First-principles data

r2SCAN+rVV10 predicts that KTaSeS (P63mc) has a D_calc of 6.57 g/cm³, a ΔE vs. competing phases of 66 meV/atom and an E_coh of 4.98 eV atom⁻¹.
HSE06 predicts that LiCd5As3Se (Ibca) has a calculated VBM–CBM gap of 0.54 eV.
r2SCAN predicts that CrRuB8 (Fdd2, No. 43) has a bulk modulus B0 of 278 GPa.
r2SCAN predicts that Tl2ZrTa2WO11 (P-1, No. 2) has a bulk modulus B0 of 169 GPa.